Formula  Case  Method  Remark  Result
bond-breaking step that turns adsorbed CCH₂NH₂ into adsorbed CCHNH₂ plus hydrogen adatom on Co/Si-terminated CoSi₂(110)  -  rev-vdW-DF2  -  C–H distance in the transition state, breaking bond 1.64 Å; magnitude of the imaginary frequency at the transition state in the rigid-slab approximation 700 cm⁻¹; net Bader charge on the adsorbate in the activated complex -1.42 e; E_ZPE(TS) − E_ZPE(IS) -0.18 eV
single Sn atom adsorbed on clean TaC(100)  not reacted with the substrate  r²SCAN+rVV10  this method missed its lab check  binding energy relative to the free atom (positive = bound) 3.69 eV
Mn at the coincidence interface of Ir(111) with N-terminated WC-type TaN(0001)  one solute atom per 1.02 nm², matched at 16:13 surface cells, rotated by 13.9°, TaN strained by 2.7% and 2.7%  r²SCAN  this method missed its lab check; an idealized interface, with no sites tried inside the TaN; the fracture surfaces are metastable  Rice-Wang change in work of separation per solute atom, solute on the TaN fracture surface (negative if embrittling) 0.39 eV; areal change in work of separation caused by the solute (negative if embrittling), solute on the TaN fracture surface 0.06 J/m²
N-substituted t-phase HfO₂ (space group P42/nmc), 3.12% of anion sites N, 1.56% of O sites vacant for charge compensation  coherent with the polar phase's (001) plane at 0% biaxial strain, in its own energetically preferred orientation, Hf₃₂O₆₁N₂ simulation cell  LDA  the same calculation in r2SCAN+rVV10 missed its lab check; the tetragonal cell is distorted, and is tetragonal only on average  energy difference from the polar Pca2_1 film, E − E_film(Pca2_1) 54.7 meV per formula unit